Calculated properties

- BaLu4O9Sr2 [No. 146]: HSE (remark: doubtful: it includes the strain energy of another functional's geometry) E_mix (ref. Ba3Lu4O9 and Sr3Lu4O9, both R3) -10.68 meV atom⁻¹